Simulation summary

AgCuNiSn (Pmm2), -3% uniaxial strain along [001] by vdW-DF-C09 -> theoretical bandgap energy 0.00 eV
HfO2 (P42/nmc) by r2SCAN -> theoretical bandgap energy 5.29 eV; vs observed: HfO2 (monoclinic, P21/c): band gap = 5.7 eV